Pb$_{2}$SrBaO$_{6}$ in No. 26 by AMSET (on r²SCAN's bands) => electron drift mobility in the photodiode 33.0 cm2/V·s, hole mobility in the photodiode 9.7 cm2/V·s
Ba$_{3}$Sb$_{2}$S$_{7}$ in No. 15, (110) face by r²SCAN+rVV10 => surface energy γ 0.46 J m-2
CsCl-type CdAg, (110) face by r2SCAN => surface energy γ 0.84 J m-2
In$_{5}$Li$_{2}$ in No. 127, (110) face by r2SCAN => surface energy γ 0.49 J m-2
Cu$_{2}$SrO$_{3}$ in No. 65 by r²SCAN+U => crystallographic density D$_{x}$ 5.50 g/cc, formation energy with respect to competing phases 10 meV per atom
Sc$_{2}$SeS$_{2}$ in No. 71, temperature: 600, carriers: electrons, doping: 19 by r2SCAN => μ$_{e}$ (AMSET, 600 K, second-best axis) 10 cm2/V·s, relative contribution of polar optical phonons to electron scattering in the pure crystal at 600 K 97 %, Fröhlich scattering rate for electrons in the pristine material at 600 K 188.8 per ps, AMSET carrier mobility at an n-type doping level of 10¹⁹ cm⁻³ and T = 600 K 12 cm2/V·s, AMSET n-type conductivity at 600 K for n = 10¹⁹ cm⁻³ 20 S/cm, n-type PF_max at 600 K (AMSET, best axis) 20.4 μW/(cm K²)
AlIrSr$_{2}$ in No. 160 by rev-vdW-DF2 => heat of formation -0.45 eV/atom
In$_{4}$Te$_{3}$S$_{2}$ in No. 12 by Eliashberg theory (on r²SCAN's linear response, with PBEsol's spin-orbit correction) => r2SCAN λ⟨ω²⟩ with spin-orbit correction where applied 85 meV², r2SCAN logarithmically averaged phonon energy ħω_log, with the spin-orbit coupling correction if any 9.7 meV
tetragonal HfSrO$_{3}$ in No. 140 by DD-RSH-CAM with spin-orbit coupling => calculated smallest vertical gap relative to the band gap E$_{g}$, both from DD-RSH-CAM 0.06 eV
Ta$_{5}$N$_{6}$ in No. 193, (0001) face by PBEsol => vacuum work function 3.68 eV
Mn$_{3}$LuB$_{2}$ in No. 191, (11$\bar{2}$0) face by r2SCAN => surface energy γ 2.26 J m-2
wurtz-stannite GaCd$_{2}$AgS$_{4}$ by derived from AMSET without the carriers' screening of phonons (r²SCAN's bands fitted to HSE06's, with spin-orbit coupling), and from the phonons' Boltzmann equation (r²SCAN) => dimensionless figure of merit at 600 K, optimised over electron concentration, with the phonon thermal conductivity scaled from 300 K 0.211